First-principles data

* monoclinic AgF4Pd (#15), selenium dopant on a fluorine site (Se(F)) (2-fold site), 1 in 16: r²SCAN electronic DOS in a window of about ±0.4 eV centered on the Fermi energy 0.272 states/eV per atom
* cubic Al12W (#204), beryllium dopant on an aluminum site (Be(Al)), 2.08% Be: PBEsol (remark: doubtful) electronic DOS in a window of about ±0.4 eV centered on the Fermi energy 0.349 states/eV per atom
* trigonal ordered HfS0.4Se1.2Te0.4 (#156): LDA electronic DOS in a window of about ±0.4 eV centered on the Fermi energy 0.217 states/eV per atom
* tetragonal strontium iron molybdenum oxide (#87), vanadium dopant on a molybdenum site, 1 in 4: PBEsol electronic DOS in a window of about ±0.4 eV centered on the Fermi energy 0.206 states/eV per atom, spin polarisation near the Fermi level -63.70 %, net spin magnetization integrated over the cell 17 Bohr magnetons, largest single-site spin moment (m_max) 3.663 Bohr magnetons
* orthorhombic Ga4IrLa2Rh3 (#21): PBEsol electronic DOS in a window of about ±0.4 eV centered on the Fermi energy 0.501 states/eV per atom
* La2IrRu2Ni (C2/m): PBEsol electronic DOS in a window of about ±0.4 eV centered on the Fermi energy 0.859 states/eV per atom, energy relative to the composition-weighted average of La2Ru3Ni and La2Ir3Ni in their R-3m forms -2.076 meV/atom
* tetragonal Co3Fe6NiPt2 (#99), iridium dopant on a cobalt site (Ir(Co)) (14-fold site), 16.7% Ir: PBEsol electronic DOS in a window of about ±0.4 eV centered on the Fermi energy 1.015 states/eV per atom, spin polarisation near the Fermi level -40.13 %, net spin magnetization integrated over the cell 43.74 Bohr magnetons, largest single-site spin moment (m_max) 2.910 Bohr magnetons
* TiSi2 (C2/c), Mo substituting for Si (12-fold site), 1 in 20: r²SCAN electronic DOS in a window of about ±0.4 eV centered on the Fermi energy 0.354 states/eV per atom
* hexagonal Ag6CaY2 (#191), neutral vacancy on the yttrium sublattice (V(Y)), 27-atom cell: r²SCAN electronic DOS in a window of about ±0.4 eV centered on the Fermi energy 0.519 states/eV per atom
* tetragonal CuMg4Pt5 (#123), neutral boron in an interstitial position (B(i)), 40-atom cell: r2SCAN+D3(BJ)-ATM electronic DOS in a window of about ±0.4 eV centered on the Fermi energy 0.218 states/eV per atom
* cubic AlAu2Zr (#225), hafnium dopant on a zirconium site (Hf(Zr)), 1 in 8: r2SCAN+rVV10 electronic DOS in a window of about ±0.4 eV centered on the Fermi energy 0.303 states/eV per atom
* tetragonal Fe3Mn2Ni3Pt2 (#99), gold dopant on a nickel site (Au(Ni)) (site 2 of 3), 16.7% Au: PBEsol (remark: not the ground state) electronic DOS in a window of about ±0.4 eV centered on the Fermi energy 1.028 states/eV per atom, spin polarisation near the Fermi level -11.82 %, net spin magnetization integrated over the cell 30 Bohr magnetons, largest single-site spin moment (m_max) 2.988 Bohr magnetons